Compound  Symmetry  Functional  C33 [GPa]  C44 [GPa]  ν_H  Longitudinal acoustic velocity (polycrystalline average) [km/s]  Transverse elastic wave velocity in the polycrystal [km/s]  Elastic Debye temperature θ_D [K]
Ca1 Ni4 Si6  I-42m  DFT-PBEsol  273.6  69.24  0.290  6.888  3.743  517.4
LiBa2CuP2  P-6m2  DFT-PBEsol  90.02  35.80  0.228  4.575  2.716  313.1